monoclinic TaNb5C5 (Cm, monoclinic) / GGA-PBE / average distance from the Ta site to its 5 nearest neighbors 2.200 Å
Mo3SnSe8 (P-6m2) / r²SCAN+rVV10 / mean density of states in a window of roughly ±0.4 eV centred on EF 0.147 states/eV per atom